Calculated properties

| compound | space group | case | functional | remark | result |
|---|---|---|---|---|---|
| ordered Mg₂.₅Zn₀.₅N₂ | Pmmn, #59 | p-type carriers | HSE06 + SOC | - | (S²σ/τ)_max at T = 300 K 26 ×10¹⁰ W/(m K² s); (S²σ/τ)_max at T = 600 K 46 ×10¹⁰ W/(m K² s); (S²σ/τ)_max at T = 900 K 58 ×10¹⁰ W/(m K² s) |
| vacancy-ordered double perovskite Rb2PdBr6 | Fm-3m | electrons | r²SCAN + SOC | The undoped crystal's own electrons and holes change the coefficient by 10 μV/K or more up to 10¹⁸ per cm³ at 600 K and up to 10¹⁹ at 900 K, and the second set's often at heavier doping and lower temperature too. Those values hang on the gap, and on giving electrons and holes the same relaxation time. r2SCAN usually makes a gap too narrow. HSE06 gives these bands a gap of 1.22 eV | (S²σ/τ)_max at T = 300 K 7.8 ×10¹⁰ W/(m K² s); (S²σ/τ)_max at T = 600 K 20 ×10¹⁰ W/(m K² s); (S²σ/τ)_max at T = 900 K 31 ×10¹⁰ W/(m K² s) |
| La₂CoAlO₆ | R-3, #148 | p-type carriers | r²SCAN+U + SOC | - | (S²σ/τ)_max at T = 300 K 27 ×10¹⁰ W/(m K² s); (S²σ/τ)_max at T = 600 K 38 ×10¹⁰ W/(m K² s); (S²σ/τ)_max at T = 900 K 38 ×10¹⁰ W/(m K² s) |
| potassium hafnium fluoride | C2/c, #15 | p-type carriers | r²SCAN + SOC | The holes are so heavy that they may hop rather than move in bands, which the calculation assumes | (S²σ/τ)_max at T = 300 K 7.9 ×10¹⁰ W/(m K² s); (S²σ/τ)_max at T = 600 K 5.8 ×10¹⁰ W/(m K² s); (S²σ/τ)_max at T = 900 K 4.5 ×10¹⁰ W/(m K² s) |
| YIn₃S₆ | P2₁/m, #11 | p-type carriers | HSE06 + SOC | - | (S²σ/τ)_max at T = 300 K 9.8 ×10¹⁰ W/(m K² s); (S²σ/τ)_max at T = 600 K 15 ×10¹⁰ W/(m K² s); (S²σ/τ)_max at T = 900 K 17 ×10¹⁰ W/(m K² s) |
| BiMg2AlO6 | R3 | holes | HSE06 + SOC | - | (S²σ/τ)_max at T = 300 K 22 ×10¹⁰ W/(m K² s); (S²σ/τ)_max at T = 600 K 40 ×10¹⁰ W/(m K² s); (S²σ/τ)_max at T = 900 K 44 ×10¹⁰ W/(m K² s) |
| alpha-dilithium oxide | - | p-type carriers | HSE06 + SOC | - | (S²σ/τ)_max at T = 300 K 30 ×10¹⁰ W/(m K² s); (S²σ/τ)_max at T = 600 K 66 ×10¹⁰ W/(m K² s); (S²σ/τ)_max at T = 900 K 94 ×10¹⁰ W/(m K² s) |
| BaBiBS4 | C2/m | holes | r²SCAN + SOC | - | (S²σ/τ)_max at T = 300 K 6.1 ×10¹⁰ W/(m K² s); (S²σ/τ)_max at T = 600 K 12 ×10¹⁰ W/(m K² s); (S²σ/τ)_max at T = 900 K 15 ×10¹⁰ W/(m K² s) |
| Mg₃Si₉B₃₆C | R3m, #160 | conduction electrons | HSE06 + SOC | - | (S²σ/τ)_max at T = 300 K 8.6 ×10¹⁰ W/(m K² s); (S²σ/τ)_max at T = 600 K 21 ×10¹⁰ W/(m K² s); (S²σ/τ)_max at T = 900 K 34 ×10¹⁰ W/(m K² s) |
| beta-K2SO4-type dibarium silicate | - | conduction electrons | r²SCAN + SOC | - | (PF/τ)_max (300 K, abs(S) ≥ 100 μV/K) 3.4 ×10¹⁰ W/(m K² s) |
| Zn₂GaAsO₆ | C2/c, #15 | conduction electrons | r²SCAN + SOC | - | (S²σ/τ)_max at T = 300 K 2.1 ×10¹⁰ W/(m K² s); (S²σ/τ)_max at T = 600 K 5.8 ×10¹⁰ W/(m K² s); (S²σ/τ)_max at T = 900 K 10 ×10¹⁰ W/(m K² s) |
| ordered ZnTe₀.₅Se₀.₅ | Cm, #8 | p-type carriers | r²SCAN + SOC | - | (S²σ/τ)_max at T = 300 K 5.7 ×10¹⁰ W/(m K² s); (S²σ/τ)_max at T = 600 K 19 ×10¹⁰ W/(m K² s); (S²σ/τ)_max at T = 900 K 33 ×10¹⁰ W/(m K² s) |